Simulation summary

Crystal  Symmetry  Method  Mean interband ε2 from 800 to 2500 nm
Ir2PtRh  R3m  DFT (r2SCAN)  94
B2Ni2Sc  C2/c  DFT (r2SCAN)  29
Ag3SiTe4  I-42m  r²SCAN+rVV10  7.0
Ag2BaGeIn  Imm2  DFT (r2SCAN)  17
Mg2Pd9Sc  P4/mmm  DFT (r2SCAN)  25
B2TiV  Amm2  DFT (r2SCAN)  20
AuIr2Ta2  P4/mbm  DFT (r2SCAN)  32
La3Pd2Zn2Si4  Immm  DFT (r2SCAN)  27
IrLa3Ni3  Cmcm  DFT (r2SCAN)  39
BiLaY  I4/mmm  r²SCAN+rVV10  24
Hg2Se2U  C2/m  r²SCAN+rVV10  5.6
Ag8Zn  I4/mmm  DFT (r2SCAN)  14
Ge2MoPt2Si  Pmc2_1  DFT (r2SCAN)  14
Cu2InPd8  C2/m  DFT (r2SCAN)  49
CoGa5Nb  P4/mmm  DFT (r2SCAN)  24
Al3Cu2Hf2  Cmcm  DFT (r2SCAN)  38
As2SiTi3Zr3  P-62m  DFT (r2SCAN)  36
Sb2ScV2Zr  I4mm  DFT (r2SCAN)  27
HfTiW  Imma  DFT (r2SCAN)  42
AlCoRuSi  Pmmm  DFT (r2SCAN)  21
ReV4  R-3m  DFT (r2SCAN)  44
Ge2LaMnRu  I-4m2  DFT (r2SCAN)  21
SmTe2  P4/nmm  r²SCAN+rVV10  2.1
CGe2Mo2Sc2  C2/m  DFT (r2SCAN)  28